First-principles data

hexagonal Ti5Ga4 [P63/mcm]
functional: DFT (PBEsol)
crystal density: 6.16 g/cm³
E_hull (compound itself excluded from the hull): 10 meV/atom
electronic density of states at the Fermi level N(E_F): 1.17 per eV per atom

tetragonal Li3RhAl4 [I4/mmm], (114) face
functional: DFT (r2SCAN)
work function Φ: 3.45 eV

monoclinic AgCdAlTe3 [Cm]
functional: hybrid DFT (HSE06)
bulk modulus K at the HSE06 level: 42.4 GPa
HSE06 shear modulus G: 16 GPa
Young's modulus E from the HSE06 hybrid functional: 43 GPa

monoclinic Te2O5 [P21]
functional: DFT (r2SCAN)
bulk modulus: 52 GPa